With r2SCAN on r2SCAN+rVV10 geometries, we obtain for one Kr atom in densified amorphous SiO2 (at one cell's bottleneck, in a ring of 9 Si and 9 O atoms, centred 2.16 Å from the nearest atom of the undisturbed glass, closest contact Kr to O 2.62 Å) (remark: not checked against measurements; the glass is a bond-switching model) a permeation activation energy E_P (maximum along the most favorable pathway through the glass, measured from the free gas) of 3.42 eV and a migration energy E_m (deepest site to the peak of the lowest-barrier path across the glass) of 2.84 eV.